- TlZnCrSe₃ (P2₁/m, no. 11): DFT-r2SCAN electric field gradient Vzz at Cr 0.84 ×10²¹ V/m², asymmetry parameter of the electric field gradient at Cr 0.81, Cr NQCC (absolute value) 3.05 MHz, highest NQR transition frequency for Cr 1.68 MHz
- La₂Zr₃Ge₄ (P2₁/c, no. 14): DFT-r2SCAN electric field gradient Vzz at La 8.72 ×10²¹ V/m², asymmetry parameter of the electric field gradient at La 0.42, La NQCC (absolute value) 43.4 MHz, highest NQR transition frequency for La 9.14 MHz
- Ca3Mg2In (Cmmm): DFT-r2SCAN electric field gradient Vzz at Mg -0.39 ×10²¹ V/m², asymmetry parameter of the electric field gradient at Mg 0.43, Mg NQCC (absolute value) 1.90 MHz, highest NQR transition frequency for Mg 0.551 MHz, electric field gradient Vzz at In 4.05 ×10²¹ V/m², asymmetry parameter of the electric field gradient at In 0.00
- Sc₂Ag₂Al (Cmmm, no. 65): DFT-r2SCAN electric field gradient Vzz at Sc -0.68 ×10²¹ V/m², asymmetry parameter of the electric field gradient at Sc 0.94, Sc NQCC (absolute value) 3.63 MHz, highest NQR transition frequency for Sc 0.705 MHz, electric field gradient Vzz at Ag 10.6 ×10²¹ V/m², asymmetry parameter of the electric field gradient at Ag 0.37
- C₉H₁₀ClFO₂S (P1̄, no. 2): r2SCAN+rVV10 electric field gradient Vzz at S -19.1 ×10²¹ V/m², asymmetry parameter of the electric field gradient at S 0.32, S NQCC (absolute value) 32.0 MHz, highest NQR transition frequency for S 16.3 MHz, electric field gradient Vzz at Cl 34.7 ×10²¹ V/m², asymmetry parameter of the electric field gradient at Cl 0.03
- Zr2WSi2 (P4/mbm): DFT-r2SCAN electric field gradient Vzz at Si 2.03 ×10²¹ V/m², asymmetry parameter of the electric field gradient at Si 0.17
- CaPd₂As₂ (P4/mmm, no. 123): DFT-r2SCAN electric field gradient Vzz at Ca -0.75 ×10²¹ V/m², asymmetry parameter of the electric field gradient at Ca 0.00, Ca NQCC (absolute value) 0.744 MHz, highest NQR transition frequency for Ca 0.159 MHz, electric field gradient Vzz at As 15.9 ×10²¹ V/m², asymmetry parameter of the electric field gradient at As 0.00
- Hf₄In₂CN (P3̄m1, no. 164): DFT-r2SCAN electric field gradient Vzz at In -23.7 ×10²¹ V/m², asymmetry parameter of the electric field gradient at In 0.00, In NQCC (absolute value) 443 MHz, highest NQR transition frequency for In 73.9 MHz, electric field gradient Vzz at C 0.29 ×10²¹ V/m², asymmetry parameter of the electric field gradient at C 0.00